Relaxed structures from a DFT study of O on N's site next to interstitial H in GaN (P63mc)

They can include metastable forms and reference structures, such as a clean host or a free molecule. Learned potentials proposed many of the starting structures, and made any amorphous part.

A periodic cell (Ga78HN77O), relaxed in HSE06:
157
Lattice="11.1438 -2.7574 5.1846 -1.592 -8.2721 10.3692 6.3679 -5.5148 -10.3692" pbc="T T T"
N 7.958 -6.435 -8.413
Ga 6.364 -7.356 -7.78
N 6.365 -7.359 -5.825
N 9.554 -7.356 -5.829
N 12.741 -7.356 -5.831
N 4.767 -4.601 -5.829
Ga 6.364 -9.198 -5.182
Ga 4.776 -6.438 -5.186
Ga 7.959 -6.443 -5.2
Ga 11.148 -6.437 -5.196
N 6.339 -3.661 -3.259
N 6.374 -9.177 -3.226
N 9.554 -9.206 -3.249
N 12.735 -9.192 -3.228
N 15.917 -9.193 -3.23
N 4.783 -6.433 -3.228
N 7.966 -6.43 -3.239
N 11.147 -6.438 -3.248
N 3.176 -3.673 -3.235
Ga 7.931 -4.58 -2.714
Ga 4.784 -10.099 -2.59
Ga 7.961 -10.109 -2.594
Ga 11.146 -10.115 -2.593
Ga 14.327 -10.113 -2.591
Ga 9.562 -7.37 -2.616
Ga 12.731 -7.353 -2.584
Ga 15.913 -7.355 -2.598
Ga 6.381 -7.341 -2.577
Ga 4.76 -4.595 -2.605
O 7.792 -4.498 -0.79
N 9.578 -7.427 -0.689
N 11.22 -4.583 -0.689
N 6.364 -12.866 -0.636
N 4.792 -10.089 -0.635
N 7.957 -10.116 -0.64
N 11.16 -10.134 -0.64
N 14.33 -10.116 -0.636
N 12.727 -7.352 -0.634
N 3.199 -7.346 -0.638
N 6.424 -7.301 -0.62
N 4.751 -4.594 -0.648
N 3.178 -1.835 -0.639
Ga 11.154 -11.964 -0.001
Ga 14.329 -11.955 0.001
Ga 4.783 -11.932 0.008
Ga 7.954 -11.947 0
Ga 3.191 -9.185 -0.001
Ga 6.387 -9.163 0.002
Ga 9.565 -9.223 -0.011
Ga 12.737 -9.189 -0.002
Ga 4.795 -6.431 0.005
Ga 11.109 -6.416 -0.004
Ga 14.317 -6.434 -0.006
Ga 3.161 -3.674 -0.002
Ga 6.274 -3.624 -0.007
Ga 1.586 -0.916 0.002
Ga 8.071 -6.431 0.061
Ga 9.605 -3.775 0.062
H 9.352 -5.4 0.536
N 9.553 -9.192 1.948
N 6.38 -3.684 1.928
N 9.553 -14.709 1.952
N 7.959 -11.95 1.955
N 4.775 -11.948 1.961
N 11.145 -11.948 1.953
N 14.331 -11.946 1.956
N 3.185 -9.189 1.952
N 6.366 -9.195 1.956
N 12.739 -9.192 1.954
N 7.915 -6.462 2.02
N 1.589 -6.433 1.951
N 4.768 -6.437 1.957
N 11.144 -6.437 1.963
N 3.186 -3.678 1.952
N 9.554 -3.622 2.021
Ga 6.367 -12.868 2.591
Ga 9.554 -12.868 2.587
Ga 12.737 -12.862 2.59
Ga 4.776 -10.108 2.588
Ga 7.962 -10.108 2.589
Ga 11.144 -10.107 2.588
Ga 14.332 -10.108 2.592
Ga 3.177 -7.351 2.592
Ga 6.343 -7.369 2.621
Ga 9.547 -7.353 2.602
Ga 12.729 -7.353 2.589
Ga 1.59 -4.597 2.591
Ga 4.78 -4.601 2.589
Ga 7.974 -4.603 2.603
Ga 11.14 -4.594 2.601
Ga 3.184 -1.84 2.588
Ga 6.375 -1.839 2.588
N 6.364 -12.868 4.549
N 9.557 -12.868 4.541
N 12.743 -12.863 4.543
N 1.614 -10.11 4.542
N 4.781 -10.104 4.542
N 7.963 -10.111 4.545
N 11.147 -10.106 4.542
N 12.728 -7.354 4.547
N 3.182 -7.348 4.546
N 1.59 -4.594 4.543
N 4.783 -4.597 4.54
N 14.332 -15.605 4.572
N 6.357 -7.362 4.572
N 9.549 -7.358 4.557
N 7.958 -4.594 4.556
N 11.142 -4.596 4.556
Ga 12.733 -14.698 5.191
Ga 4.758 -11.942 5.156
Ga 7.966 -11.949 5.169
Ga 11.152 -11.943 5.173
Ga 3.191 -9.186 5.182
Ga 6.372 -9.199 5.195
Ga 9.553 -9.195 5.191
Ga 12.741 -9.191 5.182
Ga 1.591 -6.429 5.185
Ga 4.772 -6.434 5.192
Ga 7.955 -6.436 5.187
Ga 11.137 -6.436 5.188
Ga 3.186 -3.683 5.173
Ga 6.369 -3.676 5.189
Ga 9.551 -3.668 5.184
N 12.729 -14.704 7.142
N 7.959 -11.958 7.132
N 11.154 -11.942 7.12
N 3.178 -9.185 7.137
N 6.373 -9.203 7.149
N 9.544 -9.202 7.148
N 1.588 -6.432 7.139
N 4.776 -6.439 7.144
N 7.959 -6.438 7.143
N 11.14 -6.438 7.142
Ga 9.571 -12.87 7.753
Ga 12.738 -12.866 7.773
Ga 1.586 -10.108 7.773
Ga 4.768 -10.1 7.768
Ga 7.959 -10.13 7.797
Ga 11.144 -10.111 7.776
Ga -0.003 -7.352 7.777
Ga 6.37 -7.36 7.779
Ga 9.549 -7.36 7.781
Ga 3.18 -7.348 7.777
N 4.763 -10.091 9.724
N 11.149 -10.104 9.73
N 6.377 -7.375 9.734
N 9.547 -7.371 9.737
N 3.18 -7.347 9.731
N 7.949 -10.185 9.753
Ga 11.174 -11.942 10.359
Ga 3.17 -9.176 10.368
Ga 6.379 -9.214 10.375
Ga 9.541 -9.217 10.375
N 11.141 -11.946 12.319
N 6.367 -9.183 12.327
N 9.555 -9.178 12.329
Ga 7.963 -10.077 12.99

A periodic cell (Ga78HN77O, charge +1, net moment 1 μB), relaxed in HSE06:
157
Lattice="11.1438 -2.7574 5.1846 -1.592 -8.2721 10.3692 6.3679 -5.5148 -10.3692" pbc="T T T"
N 7.96 -6.422 -8.415
Ga 6.367 -7.341 -7.779
N 9.553 -7.355 -5.823
N 6.369 -7.338 -5.825
N 12.738 -7.35 -5.825
N 4.753 -4.609 -5.75
Ga 6.387 -9.177 -5.222
Ga 4.771 -6.447 -5.158
Ga 7.968 -6.446 -5.157
Ga 11.144 -6.436 -5.187
N 6.392 -9.174 -3.261
N 9.554 -9.191 -3.232
N 12.736 -9.19 -3.234
N 15.919 -9.179 -3.236
N 4.774 -6.443 -3.21
N 7.963 -6.439 -3.211
N 11.144 -6.436 -3.234
N 3.177 -3.677 -3.21
N 6.367 -3.677 -3.216
Ga 4.776 -10.052 -2.782
Ga 7.968 -10.111 -2.609
Ga 11.146 -10.11 -2.596
Ga 14.325 -10.109 -2.601
Ga 9.557 -7.355 -2.587
Ga 12.73 -7.354 -2.594
Ga 6.372 -7.345 -2.585
Ga 4.775 -4.595 -2.587
Ga 7.962 -4.594 -2.593
Ga 15.861 -7.389 -2.497
O 4.776 -9.944 -0.812
N 6.419 -12.905 -0.735
N 7.939 -10.117 -0.647
N 11.138 -10.108 -0.64
N 14.325 -10.102 -0.646
N 3.182 -7.35 -0.636
N 6.366 -7.354 -0.631
N 9.548 -7.359 -0.634
N 12.733 -7.35 -0.639
N 4.776 -4.598 -0.634
N 7.955 -4.598 -0.641
N 11.147 -4.606 -0.649
N 3.182 -1.841 -0.63
Ga 4.776 -11.976 -0.433
Ga 7.95 -11.956 0.001
Ga 11.137 -11.944 0
Ga 14.307 -11.936 -0.036
Ga 6.416 -9.158 0.019
Ga 9.551 -9.194 0
Ga 12.731 -9.187 -0.003
Ga 4.775 -6.426 0.004
Ga 7.965 -6.427 0.001
Ga 11.141 -6.44 0.001
Ga 14.313 -6.433 0.029
Ga 3.185 -3.678 0
Ga 6.366 -3.675 -0.001
Ga 9.553 -3.692 -0.024
Ga 1.592 -0.927 -0.003
H 4.778 -11.812 1.36
N 14.302 -11.931 1.925
N 3.206 -9.199 1.947
N 9.55 -3.701 1.924
N 9.546 -14.704 1.955
N 7.948 -11.955 1.957
N 11.14 -11.946 1.955
N 6.349 -9.2 1.953
N 9.539 -9.198 1.954
N 12.728 -9.188 1.954
N 1.593 -6.435 1.953
N 4.777 -6.434 1.955
N 7.957 -6.44 1.954
N 11.138 -6.44 1.954
N 3.186 -3.677 1.951
N 6.369 -3.676 1.953
N 4.776 -11.95 2.389
Ga 9.554 -12.868 2.592
Ga 12.727 -12.87 2.575
Ga 7.956 -10.119 2.604
Ga 11.138 -10.109 2.592
Ga 14.316 -10.099 2.592
Ga 9.549 -7.357 2.593
Ga 12.728 -7.352 2.599
Ga 3.185 -7.343 2.591
Ga 6.369 -7.344 2.599
Ga 1.595 -4.591 2.58
Ga 4.777 -4.593 2.592
Ga 7.956 -4.601 2.589
Ga 11.142 -4.602 2.583
Ga 3.184 -1.843 2.591
Ga 6.358 -1.839 2.589
Ga 6.426 -12.904 2.691
Ga 4.776 -10.041 2.715
N 14.276 -15.661 4.447
N 9.56 -12.866 4.548
N 12.757 -12.875 4.536
N 1.604 -10.116 4.544
N 11.145 -10.113 4.547
N 3.188 -7.355 4.539
N 6.372 -7.354 4.55
N 9.553 -7.355 4.547
N 1.601 -4.591 4.531
N 4.78 -4.597 4.544
N 7.96 -4.599 4.544
N 11.143 -4.593 4.541
N 6.396 -12.879 4.622
N 4.777 -10.077 4.634
N 7.958 -10.111 4.555
N 12.733 -7.351 4.552
Ga 12.742 -14.716 5.18
Ga 11.147 -11.951 5.182
Ga 4.777 -11.95 5.201
Ga 7.979 -11.944 5.216
Ga 14.281 -11.914 5.197
Ga 3.171 -9.177 5.22
Ga 6.383 -9.179 5.223
Ga 9.554 -9.191 5.187
Ga 12.726 -9.183 5.186
Ga 1.604 -6.426 5.159
Ga 4.778 -6.433 5.183
Ga 7.963 -6.434 5.184
Ga 11.141 -6.432 5.184
Ga 3.192 -3.677 5.181
Ga 6.369 -3.676 5.18
Ga 9.55 -3.684 5.175
N 12.746 -14.715 7.136
N 11.159 -11.955 7.136
N 9.557 -9.19 7.143
N 1.612 -6.423 7.108
N 4.777 -6.432 7.135
N 7.963 -6.433 7.14
N 11.143 -6.425 7.14
N 7.971 -11.944 7.161
N 3.173 -9.185 7.162
N 6.375 -9.189 7.166
Ga 0.051 -7.384 7.689
Ga 9.561 -12.874 7.773
Ga 12.745 -12.879 7.779
Ga 1.588 -10.114 7.79
Ga 4.772 -10.11 7.778
Ga 7.967 -10.107 7.789
Ga 11.147 -10.114 7.773
Ga 9.555 -7.351 7.773
Ga 3.19 -7.347 7.784
Ga 6.366 -7.346 7.774
N 4.767 -10.111 9.729
N 7.961 -10.109 9.745
N 11.147 -10.113 9.733
N 3.179 -7.346 9.737
N 6.357 -7.347 9.722
N 9.552 -7.348 9.74
Ga 11.146 -11.965 10.346
Ga 6.353 -9.186 10.345
Ga 3.18 -9.189 10.369
Ga 9.555 -9.194 10.351
N 11.143 -11.973 12.294
N 6.345 -9.182 12.294
N 9.552 -9.184 12.35
Ga 7.908 -10.141 12.87

A periodic cell (Ga78HN77O, charge +2), relaxed in HSE06:
157
Lattice="11.1438 -2.7574 5.1846 -1.592 -8.2721 10.3692 6.3679 -5.5148 -10.3692" pbc="T T T"
N 7.97 -6.442 -8.39
Ga 6.359 -7.358 -7.762
N 6.367 -7.352 -5.817
N 9.556 -7.353 -5.813
N 12.738 -7.352 -5.826
N 4.776 -4.596 -5.817
Ga 6.376 -9.186 -5.194
Ga 4.773 -6.434 -5.182
Ga 7.962 -6.434 -5.181
Ga 11.145 -6.433 -5.179
N 6.367 -9.202 -3.235
N 9.552 -9.191 -3.229
N 12.736 -9.19 -3.232
N 15.923 -9.186 -3.224
N 4.773 -6.44 -3.23
N 7.96 -6.436 -3.23
N 11.145 -6.434 -3.229
N 3.181 -3.681 -3.231
N 6.368 -3.678 -3.228
Ga 7.969 -10.095 -2.599
Ga 11.147 -10.108 -2.595
Ga 14.323 -10.107 -2.591
Ga 4.771 -10.021 -2.58
Ga 9.554 -7.35 -2.594
Ga 12.734 -7.354 -2.591
Ga 15.908 -7.354 -2.575
Ga 6.371 -7.341 -2.594
Ga 4.779 -4.599 -2.596
Ga 7.959 -4.597 -2.592
N 6.217 -12.924 -0.732
N 4.766 -10.076 -0.653
N 7.937 -10.132 -0.643
N 11.135 -10.116 -0.64
N 14.325 -10.11 -0.638
N 6.373 -7.355 -0.642
N 9.547 -7.361 -0.639
N 12.735 -7.356 -0.639
N 3.181 -7.341 -0.642
N 4.79 -4.604 -0.642
N 7.966 -4.595 -0.636
N 11.142 -4.602 -0.639
N 3.215 -1.863 -0.646
Ga 8.035 -11.911 0.039
Ga 11.145 -11.946 -0.002
Ga 14.315 -11.941 -0.01
Ga 6.37 -9.172 0.013
Ga 9.555 -9.189 0.001
Ga 12.731 -9.192 -0.003
Ga 4.781 -6.436 -0.001
Ga 7.963 -6.432 0
Ga 11.143 -6.443 -0.004
Ga 14.326 -6.44 -0.001
Ga 3.203 -3.712 0.001
Ga 6.375 -3.681 -0.001
Ga 9.555 -3.687 -0.007
Ga 4.688 -11.83 0.072
Ga 1.655 -1.079 0.083
N 7.942 -11.959 1.945
N 11.133 -11.952 1.95
N 14.321 -11.958 1.948
N 9.555 -14.707 1.953
N 4.771 -11.936 1.973
N 3.185 -9.19 1.953
N 6.365 -9.19 1.956
N 9.543 -9.198 1.951
N 12.728 -9.196 1.952
N 1.593 -6.432 1.957
N 4.781 -6.434 1.951
N 7.965 -6.432 1.954
N 11.143 -6.438 1.954
N 3.191 -3.677 1.952
N 6.376 -3.675 1.954
N 9.57 -3.666 1.957
Ga 6.358 -12.871 2.606
Ga 9.552 -12.876 2.602
Ga 12.722 -12.86 2.598
Ga 4.774 -10.089 2.618
Ga 7.953 -10.104 2.602
Ga 11.137 -10.111 2.594
Ga 14.32 -10.098 2.59
Ga 9.549 -7.358 2.592
Ga 12.735 -7.359 2.591
Ga 3.19 -7.349 2.588
Ga 6.371 -7.347 2.595
Ga 1.597 -4.592 2.586
Ga 4.783 -4.598 2.593
Ga 7.959 -4.601 2.593
Ga 11.148 -4.614 2.588
Ga 3.205 -1.851 2.618
Ga 6.364 -1.843 2.593
N 14.346 -15.609 4.541
N 6.365 -12.868 4.546
N 9.547 -12.867 4.547
N 12.732 -12.864 4.547
N 1.596 -10.114 4.544
N 7.958 -10.113 4.549
N 11.141 -10.11 4.548
N 3.191 -7.354 4.542
N 6.373 -7.351 4.547
N 9.551 -7.354 4.547
N 12.737 -7.35 4.547
N 1.596 -4.587 4.541
N 4.781 -4.595 4.546
N 7.972 -4.588 4.546
N 4.777 -10.108 4.558
N 11.162 -4.584 4.552
Ga 1.614 -6.421 5.15
Ga 12.716 -14.698 5.19
Ga 7.956 -11.95 5.189
Ga 4.775 -11.948 5.19
Ga 11.135 -11.945 5.188
Ga 14.3 -11.917 5.191
Ga 3.184 -9.191 5.183
Ga 6.37 -9.188 5.189
Ga 9.549 -9.194 5.187
Ga 12.73 -9.188 5.185
Ga 4.783 -6.432 5.18
Ga 7.961 -6.432 5.184
Ga 11.138 -6.449 5.184
Ga 3.193 -3.676 5.185
Ga 6.37 -3.677 5.186
Ga 9.55 -3.683 5.204
N 12.738 -14.707 7.136
N 7.958 -11.951 7.142
N 11.144 -11.95 7.143
N 3.181 -9.191 7.139
N 6.368 -9.191 7.143
N 1.606 -6.413 7.117
N 4.776 -6.432 7.137
N 7.96 -6.43 7.14
N 11.145 -6.43 7.138
N 9.551 -9.191 7.151
Ga 0.087 -7.371 7.668
Ga 9.55 -12.871 7.774
Ga 12.737 -12.869 7.775
Ga 1.603 -10.124 7.765
Ga 4.778 -10.114 7.773
Ga 7.954 -10.115 7.766
Ga 11.15 -10.113 7.765
Ga 3.202 -7.358 7.762
Ga 6.369 -7.351 7.771
Ga 9.55 -7.345 7.764
H -0.99 -7.979 9.445
N 4.783 -10.112 9.73
N 7.961 -10.111 9.743
N 11.147 -10.11 9.749
N 3.158 -7.364 9.721
N 6.36 -7.353 9.728
N 9.55 -7.348 9.74
Ga 11.145 -11.97 10.343
Ga 9.549 -9.186 10.253
Ga 3.201 -9.205 10.374
Ga 6.363 -9.187 10.36
N 11.14 -11.948 12.308
N 6.378 -9.183 12.319
O 9.558 -9.184 12.309
Ga 7.889 -10.143 12.979

A periodic cell (Ga78HN77O, charge +1, net moment 1 μB), relaxed in HSE06:
157
Lattice="11.1438 -2.7574 5.1846 -1.592 -8.2721 10.3692 6.3679 -5.5148 -10.3692" pbc="T T T"
N 7.969 -6.442 -8.389
Ga 6.359 -7.359 -7.762
N 6.367 -7.353 -5.817
N 9.555 -7.354 -5.813
N 12.736 -7.353 -5.826
N 4.776 -4.597 -5.817
Ga 6.375 -9.188 -5.194
Ga 4.773 -6.435 -5.182
Ga 7.961 -6.434 -5.182
Ga 11.144 -6.434 -5.179
N 6.368 -9.199 -3.235
N 9.553 -9.19 -3.229
N 12.736 -9.19 -3.231
N 15.923 -9.187 -3.223
N 4.774 -6.439 -3.23
N 7.961 -6.434 -3.231
N 11.145 -6.434 -3.229
N 3.183 -3.682 -3.232
N 6.368 -3.678 -3.229
Ga 7.968 -10.096 -2.599
Ga 11.147 -10.109 -2.595
Ga 14.324 -10.108 -2.591
Ga 4.771 -10.026 -2.581
Ga 12.734 -7.354 -2.591
Ga 15.908 -7.355 -2.576
Ga 6.372 -7.341 -2.594
Ga 9.554 -7.35 -2.594
Ga 4.779 -4.599 -2.595
Ga 7.96 -4.596 -2.592
N 6.21 -12.935 -0.731
N 4.766 -10.077 -0.65
N 7.939 -10.13 -0.643
N 11.136 -10.116 -0.64
N 14.325 -10.11 -0.638
N 6.373 -7.354 -0.642
N 9.548 -7.359 -0.64
N 12.734 -7.356 -0.638
N 3.181 -7.342 -0.643
N 4.789 -4.604 -0.642
N 7.965 -4.596 -0.637
N 11.141 -4.602 -0.641
N 3.213 -1.863 -0.646
Ga 8.034 -11.91 0.037
Ga 11.146 -11.948 -0.002
Ga 14.317 -11.943 -0.01
Ga 6.37 -9.173 0.013
Ga 9.555 -9.188 0
Ga 12.731 -9.192 -0.002
Ga 4.781 -6.437 -0.001
Ga 7.963 -6.432 -0.001
Ga 11.143 -6.441 -0.004
Ga 14.326 -6.44 -0.001
Ga 3.202 -3.71 0
Ga 6.374 -3.68 -0.001
Ga 9.555 -3.685 -0.007
Ga 4.688 -11.834 0.071
Ga 1.651 -1.068 0.078
N 7.944 -11.958 1.946
N 11.135 -11.952 1.95
N 14.321 -11.953 1.948
N 9.554 -14.707 1.954
N 4.771 -11.936 1.975
N 3.184 -9.189 1.953
N 6.365 -9.19 1.957
N 9.545 -9.197 1.951
N 12.728 -9.194 1.952
N 1.594 -6.432 1.954
N 4.78 -6.434 1.951
N 7.964 -6.433 1.953
N 11.143 -6.435 1.954
N 3.191 -3.677 1.952
N 6.375 -3.675 1.953
N 9.566 -3.668 1.955
Ga 6.359 -12.871 2.605
Ga 9.553 -12.876 2.601
Ga 12.725 -12.861 2.597
Ga 4.774 -10.09 2.616
Ga 7.954 -10.103 2.602
Ga 11.138 -10.111 2.593
Ga 14.32 -10.098 2.59
Ga 9.55 -7.357 2.591
Ga 12.735 -7.357 2.591
Ga 3.189 -7.349 2.587
Ga 6.37 -7.347 2.594
Ga 1.596 -4.592 2.585
Ga 4.782 -4.598 2.593
Ga 7.959 -4.602 2.593
Ga 11.148 -4.609 2.588
Ga 3.203 -1.851 2.616
Ga 6.364 -1.843 2.593
N 14.341 -15.611 4.546
N 6.365 -12.869 4.546
N 9.547 -12.868 4.546
N 12.731 -12.864 4.547
N 1.597 -10.115 4.543
N 7.958 -10.114 4.548
N 11.14 -10.11 4.547
N 3.191 -7.354 4.541
N 6.372 -7.352 4.546
N 9.55 -7.356 4.546
N 12.737 -7.351 4.546
N 1.596 -4.588 4.539
N 4.781 -4.595 4.546
N 7.97 -4.59 4.546
N 4.777 -10.108 4.557
N 11.16 -4.589 4.552
Ga 1.613 -6.422 5.149
Ga 12.715 -14.699 5.191
Ga 7.956 -11.951 5.187
Ga 4.774 -11.949 5.189
Ga 11.134 -11.945 5.186
Ga 14.301 -11.919 5.19
Ga 3.184 -9.191 5.183
Ga 6.369 -9.188 5.187
Ga 9.549 -9.194 5.185
Ga 12.73 -9.188 5.183
Ga 4.783 -6.432 5.18
Ga 7.96 -6.433 5.183
Ga 11.138 -6.449 5.183
Ga 3.192 -3.677 5.185
Ga 6.37 -3.677 5.186
Ga 9.55 -3.683 5.204
N 12.736 -14.707 7.138
N 7.959 -11.95 7.139
N 11.143 -11.95 7.141
N 3.183 -9.191 7.138
N 6.368 -9.19 7.14
N 9.552 -9.191 7.147
N 1.612 -6.413 7.115
N 4.779 -6.432 7.136
N 7.961 -6.43 7.138
N 11.146 -6.43 7.137
Ga 0.085 -7.369 7.662
Ga 9.55 -12.871 7.772
Ga 12.737 -12.868 7.775
Ga 1.604 -10.125 7.765
Ga 4.779 -10.114 7.773
Ga 7.954 -10.115 7.764
Ga 11.15 -10.113 7.763
Ga 3.204 -7.357 7.762
Ga 6.371 -7.352 7.77
Ga 9.551 -7.345 7.763
H -1.006 -7.97 9.412
N 4.782 -10.112 9.729
N 7.96 -10.112 9.738
N 11.148 -10.111 9.743
N 3.16 -7.364 9.721
N 6.361 -7.354 9.728
N 9.55 -7.347 9.736
Ga 11.145 -11.969 10.342
Ga 9.549 -9.186 10.259
Ga 3.199 -9.205 10.374
Ga 6.364 -9.188 10.361
N 11.145 -11.951 12.306
N 6.376 -9.184 12.319
O 9.558 -9.181 12.303
Ga 7.895 -10.14 12.978

A periodic cell (Ga78HN77O, charge +2), relaxed in HSE06:
157
Lattice="11.1438 -2.7574 5.1846 -1.592 -8.2721 10.3692 6.3679 -5.5148 -10.3692" pbc="T T T"
N 7.957 -6.423 -8.414
Ga 6.367 -7.344 -7.774
N 6.37 -7.339 -5.821
N 9.552 -7.35 -5.822
N 12.736 -7.348 -5.823
N 4.769 -4.598 -5.785
Ga 6.396 -9.173 -5.215
Ga 9.564 -9.186 -5.186
Ga 4.774 -6.437 -5.169
Ga 7.968 -6.436 -5.167
Ga 11.141 -6.432 -5.182
N 6.396 -9.169 -3.242
N 9.557 -9.186 -3.23
N 12.737 -9.187 -3.231
N 15.919 -9.181 -3.231
N 4.775 -6.437 -3.218
N 7.965 -6.431 -3.219
N 11.144 -6.432 -3.23
N 3.181 -3.682 -3.218
N 6.367 -3.676 -3.219
Ga 4.776 -10.012 -2.795
Ga 7.981 -10.106 -2.601
Ga 11.149 -10.107 -2.594
Ga 14.323 -10.107 -2.595
Ga 12.727 -7.353 -2.589
Ga 6.376 -7.327 -2.59
Ga 9.557 -7.35 -2.587
Ga 4.776 -4.593 -2.586
Ga 7.961 -4.59 -2.591
Ga 15.867 -7.382 -2.529
Ga 4.775 -11.991 -0.831
N 6.411 -12.872 -0.694
O 4.776 -10.076 -0.704
N 7.946 -10.114 -0.644
N 11.14 -10.107 -0.638
N 14.326 -10.099 -0.64
N 3.19 -7.356 -0.636
N 6.356 -7.36 -0.637
N 9.547 -7.354 -0.634
N 12.735 -7.349 -0.636
N 4.773 -4.595 -0.634
N 7.951 -4.599 -0.639
N 11.145 -4.603 -0.642
N 3.177 -1.83 -0.633
Ga 7.974 -11.941 0.015
Ga 11.138 -11.94 0.003
Ga 14.303 -11.93 -0.029
Ga 9.561 -9.186 0.005
Ga 12.731 -9.183 0.001
Ga 6.446 -9.146 0.032
Ga 4.775 -6.421 0.011
Ga 7.964 -6.428 0.004
Ga 11.142 -6.439 0.004
Ga 14.32 -6.434 0.019
Ga 3.184 -3.672 0.003
Ga 6.364 -3.674 0.002
Ga 9.549 -3.699 -0.02
Ga 1.589 -0.925 0.009
H 4.782 -12.006 1.176
N 14.299 -11.925 1.945
N 3.198 -9.2 1.944
N 6.357 -9.201 1.95
N 9.543 -3.71 1.934
N 9.539 -14.699 1.956
N 7.954 -11.948 1.96
N 11.138 -11.941 1.958
N 9.542 -9.193 1.957
N 12.726 -9.185 1.957
N 1.593 -6.436 1.962
N 4.778 -6.435 1.957
N 7.954 -6.445 1.955
N 11.138 -6.436 1.958
N 3.185 -3.674 1.954
N 6.367 -3.676 1.957
N 4.776 -11.953 2.181
Ga 9.554 -12.866 2.599
Ga 12.715 -12.863 2.585
Ga 7.965 -10.114 2.612
Ga 11.138 -10.104 2.598
Ga 14.315 -10.081 2.592
Ga 9.55 -7.355 2.6
Ga 3.189 -7.343 2.595
Ga 6.367 -7.346 2.605
Ga 12.729 -7.349 2.6
Ga 1.597 -4.589 2.585
Ga 4.774 -4.593 2.595
Ga 7.944 -4.614 2.596
Ga 11.142 -4.606 2.592
Ga 3.181 -1.842 2.595
Ga 6.338 -1.841 2.593
Ga 6.421 -12.896 2.661
Ga 4.778 -10.065 2.655
N 14.283 -15.63 4.489
N 12.748 -12.87 4.541
N 1.604 -10.114 4.545
N 3.194 -7.358 4.54
N 1.603 -4.589 4.539
N 4.781 -4.595 4.546
N 7.964 -4.591 4.549
N 11.144 -4.583 4.547
N 6.382 -12.867 4.589
N 9.556 -12.864 4.553
N 4.781 -10.1 4.581
N 7.962 -10.107 4.559
N 11.145 -10.108 4.554
N 6.375 -7.354 4.553
N 9.555 -7.35 4.554
N 12.735 -7.348 4.555
Ga 12.718 -14.701 5.195
Ga 4.777 -11.948 5.205
Ga 7.971 -11.94 5.211
Ga 11.135 -11.941 5.192
Ga 14.251 -11.902 5.212
Ga 3.182 -9.186 5.203
Ga 6.378 -9.185 5.211
Ga 9.554 -9.185 5.197
Ga 12.726 -9.179 5.193
Ga 1.616 -6.424 5.16
Ga 4.783 -6.431 5.184
Ga 7.965 -6.432 5.193
Ga 11.142 -6.431 5.192
Ga 6.368 -3.675 5.186
Ga 9.552 -3.684 5.19
N 12.739 -14.708 7.14
N 11.154 -11.947 7.146
N 3.181 -9.188 7.149
N 1.632 -6.419 7.112
N 4.786 -6.429 7.136
N 7.966 -11.94 7.16
N 6.374 -9.191 7.161
N 9.556 -9.188 7.159
N 7.968 -6.432 7.151
N 11.142 -6.427 7.15
Ga 0.121 -7.414 7.685
Ga 9.556 -12.871 7.777
Ga 12.737 -12.875 7.785
Ga 1.603 -10.126 7.786
Ga 4.775 -10.111 7.78
Ga 7.965 -10.106 7.794
Ga 11.145 -10.109 7.786
Ga 3.213 -7.352 7.781
Ga 9.556 -7.351 7.788
Ga 6.371 -7.347 7.774
N 4.765 -10.11 9.73
N 3.18 -7.346 9.734
N 6.359 -7.345 9.728
N 7.962 -10.107 9.769
N 11.144 -10.109 9.763
N 9.553 -7.354 9.776
Ga 11.147 -11.971 10.35
Ga 6.343 -9.181 10.346
Ga 3.179 -9.187 10.372
Ga 9.553 -9.198 10.362
N 11.149 -11.98 12.303
N 6.326 -9.175 12.299
N 9.551 -9.186 12.488
Ga 7.838 -10.172 12.868
